DFT results

We ran DFT-PBE on Al2CS (R3m) (+1% uniaxial strain along [1-100]) and found that its minimum optical phonon frequency ω_min at the Γ point (imaginary modes negative) is 145.7 cm^-1.
We ran PBE+D3(BJ) on Zn2PBr (P3m1) and found that its minimum optical phonon frequency ω_min at the Γ point (imaginary modes negative) is 45.99 cm^-1.
When a two-dimensional crystal of Ga1 Sb3 Se4 Te2 (+6% equibiaxial in-plane strain) is calculated with PET-OMAD-S+D3(BJ) (machine-learned potential), the minimum optical phonon frequency ω_min at the Γ point (imaginary modes negative) is 29.80 cm^-1.
When tetragonal YOCl (strained +3.38% in shear between [001] and [100]) is calculated with DFT (LDA), the minimum optical phonon frequency ω_min at the Γ point (imaginary modes negative) is 107.5 cm^-1, the mean electronic dielectric constant ε_∞ is 4.502 and the isotropically averaged refractive index n(λ → ∞) is 2.122.
We ran MACE-MPA-0+D3(BJ) (machine-learned potential) on HfTiSe4 (I41/amd) and found that its minimum optical phonon frequency ω_min at the Γ point (imaginary modes negative) is -35.50 cm^-1.
We ran DFT-PBEsol on O3-type NaCrS2 (R-3m) (-2% biaxial strain in the (0001) plane) and found that its minimum optical phonon frequency ω_min at the Γ point (imaginary modes negative) is 142.9 cm^-1.
We ran DFT-PBE on Cd1 Hg1 S2 (P3m1, trigonal) and found that its minimum optical phonon frequency ω_min at the Γ point (imaginary modes negative) is 35.08 cm^-1.
When WMoS4 (P-6m2) is calculated with PBE+D3(BJ), the minimum optical phonon frequency ω_min at the Γ point (imaginary modes negative) is 33.85 cm^-1.
We ran PET-OMat-S (machine-learned potential) on Ag2 In1 Mg1 (Fm-3m, cubic) (fixed MgAg2Cd cell) and found that its minimum optical phonon frequency ω_min at the Γ point (imaginary modes negative) is 83.01 cm^-1.
We ran PET-MAD-S 1.6 (machine-learned potential) on Al4 Ba1 Si3 (P4/mmm, tetragonal) and found that its minimum optical phonon frequency ω_min at the Γ point (imaginary modes negative) is 69.12 cm^-1.
When Ge7Si5 (P3m1) is calculated with PET-OMat-S (machine-learned potential), the minimum optical phonon frequency ω_min at the Γ point (imaginary modes negative) is 45.22 cm^-1.
When K2 O6 Sb1 Ta1 (Fm-3m, cubic) is calculated with DFT-PBEsol, the minimum optical phonon frequency ω_min at the Γ point (imaginary modes negative) is 140.0 cm^-1, the mean electronic dielectric constant ε_∞ is 4.555, the isotropically averaged refractive index n(λ → ∞) is 2.134 and the Δn (n_e − n_o) is 0.000.
We ran PET-OMat-S (machine-learned potential) on La1 V1 Zn2 (P4/mmm, tetragonal) (remark: not the ground state) and found that its minimum optical phonon frequency ω_min at the Γ point (imaginary modes negative) is 91.37 cm^-1.
When Cr1 N1 (P-6m2, hexagonal) is calculated with SevenNet-l3i5 (machine-learned potential), the minimum optical phonon frequency ω_min at the Γ point (imaginary modes negative) is 349.4 cm^-1.
We ran PET-OMat-S (machine-learned potential) on Mo1 Pt1 (P-6m2, hexagonal) (ε_biax = -2% in the (0001) plane) and found that its minimum optical phonon frequency ω_min at the Γ point (imaginary modes negative) is 142.8 cm^-1.
When Al1 Ga1 P2 (Pmc21, orthorhombic) is calculated with PET-OMat-S (machine-learned potential), the minimum optical phonon frequency ω_min at the Γ point (imaginary modes negative) is 73.29 cm^-1.